First-principles data

SrCd5Se6 (space group C2/m)
functional: optB88-vdW
remark: doubtful: it includes the strain energy of another functional's geometry
formation energy: -0.8 eV/atom

Sc2In2S (space group R-3m)
functional: DFT-r2SCAN
formation energy: -1.0 eV/atom

Cs2Li2PtO4 (space group C2/m)
functional: DFT-r2SCAN
formation energy: -1.4 eV/atom

Ti2Ge (space group I4/mmm)
functional: MACE-MPA-0 (machine-learned potential)
formation energy: -0.6 eV/atom

AgAlO2 (space group Pna21)
functional: DFT (LDA)
formation energy: -2.1 eV/atom

BaCdO2 (space group P3121)
functional: BEEF-vdW
formation energy: -1.9 eV/atom

ScPdP (space group P-62m)
functional: DFT-r2SCAN
formation energy: -1.3 eV/atom

InBiS2 (space group C2/m)
functional: DFT-PBEsol
formation energy: -0.4 eV/atom

Zr8Sn3Ge (space group P422)
functional: DFT-r2SCAN
formation energy: -0.6 eV/atom

AgPO3 (space group C2/m)
functional: DFT (LDA)
formation energy: -1.6 eV/atom

MgY2Ag (space group Fm-3m)
functional: SCAN
remark: doubtful: it includes the strain energy of another functional's geometry
formation energy: -0.2 eV/atom

InGa3P3Sb (space group R3m)
functional: TM
remark: doubtful: it includes the strain energy of another functional's geometry
formation energy: -0.1 eV/atom